Calculated properties

| Compound | Space group | Theory | Bulk modulus K [GPa] |
|---|---|---|---|
| rhombohedral Li4CrV3O8 | R-3m | r2SCAN+U | 132 |
| hexagonal MgZrTe2 | P63/mmc | r2SCAN+rVV10 | 71 |
| orthorhombic CaCu2O4 | Pbcm | r2SCAN+U | 81 |
| tetragonal VO(AsO4) (vanadyl arsenate) | P4/n | r2SCAN+U | 39 |